Compound	Space group	Case	Theory	Remark	Result
WO3	P21/c	F on O's site, site 4e at 0.04 0.54 0.28	r2SCAN with HSE06 band edges	further charges may be stable	(+/0) charge transition level above the VBM 3.07 eV
monolayer PtSTe stacked on monolayer PbI2	-	-	HSE06 with a spin-orbit shift	-	calculated Eg(bottom layer) 2.450 eV; calculated Eg(top layer) 1.230 eV